We ran r2SCAN, static, by perturbation theory on PbP2S6 (Fdd2) and found that its largest static d for like polarisations is 38.10 pm/V and its powder-averaged static d is 24.03 pm/V.

We ran r2SCAN, static, by perturbation theory on SiBO3 (R3) and found that its largest static d for like polarisations is 1.45 pm/V and its powder-averaged static d is 1.00 pm/V.

We ran r2SCAN, static, by perturbation theory on Sr<sub>4</sub>V<sub>2</sub>O<sub>21</sub>Se<sub>6</sub> (Fdd2) and found that its largest static d for like polarisations is 3.88 pm/V and its powder-averaged static d is 1.83 pm/V.

When HfP<sub>2</sub>S<sub>6</sub> (R3) is calculated with r2SCAN, static, by perturbation theory, the largest static d for like polarisations is 7.44 pm/V and the powder-averaged static d is 5.14 pm/V.

We ran r2SCAN, static, by perturbation theory on Be<sub>5</sub>La<sub>4</sub>B<sub>11</sub>O<sub>27</sub>F (P1) and found that its largest static d for like polarisations is 1.97 pm/V and its powder-averaged static d is 1.28 pm/V.

We ran r2SCAN, static, by perturbation theory on CsAlTiO4 (F-43m) and found that its largest static d for like polarisations is 4.41 pm/V and its powder-averaged static d is 3.23 pm/V.

When SiPO<sub>3</sub>N (P1) is calculated with r2SCAN, static, by perturbation theory, the largest static d for like polarisations is 1.85 pm/V and the powder-averaged static d is 0.99 pm/V.

When Nb3TeI3Cl4 (P3m1) is calculated with r2SCAN, static, by perturbation theory, the largest static d for like polarisations is 408.96 pm/V and the powder-averaged static d is 168.69 pm/V.

When PON (R32) is calculated with r2SCAN, static, by perturbation theory, the largest static d for like polarisations is 1.51 pm/V and the powder-averaged static d is 1.04 pm/V.

When YAl<sub>2</sub>B<sub>2</sub>O<sub>9</sub>H<sub>3</sub> (P3) is calculated with r2SCAN, static, by perturbation theory, the largest static d for like polarisations is 2.30 pm/V and the powder-averaged static d is 1.59 pm/V.

We ran r2SCAN, static, by perturbation theory on Sb<sub>2</sub>Si<sub>2</sub>O<sub>7</sub> (Fdd2) and found that its largest static d for like polarisations is 2.41 pm/V and its powder-averaged static d is 1.41 pm/V.

When SiAsPS<sub>6</sub> (Cc) is calculated with r2SCAN, static, by perturbation theory, the largest static d for like polarisations is 30.60 pm/V and the powder-averaged static d is 16.32 pm/V.